Q: What does r2SCAN+rVV10 give for SrHgGeSe4 (Ama2)?
A: The principal EFG component V_zz at the Hg site is -22.5 ×10²¹ V/m² and the EFG asymmetry (Hg) is 0.46.

Task: estimate the r2SCAN + spin-orbit coupling result for mobile holes (h⁺) in Sr6Y2Al4O15 (C2) (remark: The holes are so heavy that they may hop rather than move in bands, which the calculation assumes).
Answer: peak relaxation-time-normalized power factor at 300 K 4.6 ×10¹⁰ W/(m K² s), peak relaxation-time-normalized power factor at 600 K 5.7 ×10¹⁰ W/(m K² s) and peak relaxation-time-normalized power factor at 900 K 6.0 ×10¹⁰ W/(m K² s)

Q: What does HSE06 + spin-orbit coupling give for mobile holes (h⁺) in copper(I) sulfide (Cu2S) (P4_32_12)?
A: The thermopower at 300 K for a doping level of 1e+18 cm⁻³ is 718 μV K⁻¹, the thermopower at 300 K for a doping level of 1e+19 cm⁻³ is 519 μV K⁻¹, the thermopower at 300 K for a doping level of 1e+20 cm⁻³ is 324 μV K⁻¹ and the thermopower at 300 K for a doping level of 1e+21 cm⁻³ is 144 μV K⁻¹.

Q: What does r2SCAN + spin-orbit coupling give for ZrFeRhSi2 (I-4m2)?
A: The m_orb(Zr) for M ∥ [1 0 0.03] is -0.006 μB and the m_orb(Fe) for M ∥ [1 0 0.03] is 0.061 μB.

Task: estimate the r²SCAN result for Ca2Pd4AuGa3 (P-4m2).
Answer: Au quadrupolar coupling constant C_Q (absolute value) 38.1 MHz and highest NQR transition frequency for Au 19.0 MHz

Task: estimate the r²SCAN result for YAuSi (Immm).
Answer: EFG asymmetry (Si) 0.47

Q: What does r²SCAN give for Ni9IrGe2 (P4/mmm)?
A: The principal EFG component V_zz at the Ir site is -5.06 ×10²¹ V/m², the EFG asymmetry (Ir) is 0.00, the Ir quadrupolar coupling constant C_Q (absolute value) is 99.9 MHz and the highest NQR transition frequency for Ir is 49.9 MHz.

Task: estimate the r2SCAN+rVV10 result for TlOsH2Br8 (C2/m).
Answer: principal EFG component V_zz at the Os site 3.63 ×10²¹ V/m², EFG asymmetry (Os) 0.04, Os quadrupolar coupling constant C_Q (absolute value) 75.5 MHz and highest NQR transition frequency for Os 37.8 MHz